DFT results

| Crystal | Space group | Method | Remark | Result |
|---|---|---|---|---|
| Cu₃Se₃Zr | R3̄ | r²SCAN+rVV10 | the magnetic order is undecided | largest atomic moment 0.54 μB; magnetisation 0.09 T; lead of parallel spins over the best other order 1 meV per magnetic atom |
| AsGaSZn | R3m | r2SCAN | - | bulk modulus 74 GPa |